Computed values

Q: What does rev-vdW-DF2 give for atomic H on the Si-terminated hexagonal MoSi2(10-11) surface (1.4 H atoms/nm², most stable site)?
A: The frozen-host frequency of the lowest-lying of the three vibrational modes of the hydrogen atom is 544 cm⁻¹, the ν_mid(H) (middle of 3 modes, fixed host) is 921 cm⁻¹ and the H vib. freq. (fixed host, max. of 3 modes) is 1411 cm⁻¹.

Task: estimate the rev-vdW-DF2 result for the transition state for H diffusion into Al-terminated Al₃Ti(110) (the most weakly bound atom of an adsorbed layer of 10.0 H atoms/nm² (7 per cell), with the others left on the surface, between its most stable site up to 2.15 Å deep and that 2.15 to 5 Å deep).
Answer: ν⊥(H) (lower of two modes perpendicular to the path, fixed host) 747 cm⁻¹ and H vibrational frequency (higher of two transverse modes, frozen lattice) 1725 cm⁻¹

Task: estimate the rev-vdW-DF2 result for the transition-state structure for H diffusing into the Cu(100) slab (the most weakly bound atom of an adsorbed layer of 15.4 H atoms/nm² (9 per cell), with the others left on the surface, between its most stable site up to 2.15 Å deep and that 2.15 to 4.3 Å deep) (remark: the saddle leads to a state with another adatom moved).
Answer: ν⊥(H) (lower of two modes perpendicular to the path, fixed host) 1331 cm⁻¹ and H vibrational frequency (higher of two transverse modes, frozen lattice) 1468 cm⁻¹

Task: estimate the rev-vdW-DF2 result for interstitial H in the Ru(101̄1) subsurface (the most weakly bound atom of an adsorbed layer of 15.1 H atoms/nm² (10 per cell), with the others left on the surface, most stable site 2.15 to 4.3 Å deep).
Answer: frozen-host frequency of the lowest-lying of the three vibrational modes of the hydrogen atom 805 cm⁻¹, ν_mid(H) (middle of 3 modes, fixed host) 923 cm⁻¹ and H vib. freq. (fixed host, max. of 3 modes) 926 cm⁻¹